When a nitrogen–germanium defect pair (N_O–Ge_La) in hexagonal La2O3 (P-3m1) (lowest-energy configuration for each charge state) is calculated with HSE06 (remark: an unsure charge correction; not checked against measurements), the relaxation volume (charge +3, Fermi level at the valence band top) is 6.9 Å³ and the relaxation volume (charge +3, Fermi level at the conduction band bottom) is 9.4 Å³.
When Au on Si's site next to Ga on Si's site in diamond cubic Si (Fd-3m) (in its lowest form at each charge) is calculated with DD-r2SCAN (remark: the spin is unsure), the relaxation volume (charge 0) is 6.6 Å³, the slope of the formation energy with tensile biaxial strain in the (001) plane (charge 0) is -51 meV/%, the slope of the formation energy with tensile strain under uniaxial stress along [110] (charge 0, minimum over orientations) is -57 meV/% and the slope of the formation energy with tensile strain under uniaxial stress along [110] (charge 0, maximum over orientations) is 9 meV/%.